Computed values

Within r2SCAN with HSE06's shift, amorphous Ge14Te46Se40 (remark: a learned potential made the glass; this method missed its lab check) is found to have a n (λ = 1550 nm) of 3.487.
Within r2SCAN with HSE06's shift, amorphous Si40Ge28Se19Te13 (remark: a learned potential made the glass; this method missed its lab check) is found to have a n (λ = 1550 nm) of 3.555.
Within r2SCAN with HSE06's shift, amorphous Sb35Te65 (remark: a learned potential made the glass) is found to have a n (λ = 1550 nm) of 5.043.